According to r2SCAN, ThCr2Si2-type BaPd₂As₂ (under 1.5 GPa) has a cell volume per atom of 21 Å³/atom. At the PBEsol level, TiRh₄Al₅ (P4/mmm) shows a cell volume per atom of 14 Å³/atom.